Task: estimate the HSE06 result for Hf3Si3N8 (P31c).
Answer: computed band gap 3.55 eV

Q: What does PBEsol give for Ge3C5 (P-43m)?
A: The computed band gap is 1.14 eV.

Q: What does PBEsol give for hexagonal DyFeCo4 (#187) (ε_biax = -0.5% in the (0001) plane)?
A: The computed band gap is 0.00 eV.

Task: estimate the HSE06@PBE result for SiO2 (P6222) (+1.2% shear strain between [0001] and [11-20]).
Answer: computed band gap 7.45 eV
When unstrained SiO2 (phase not stated) is measured, the band gap is 8.8 eV.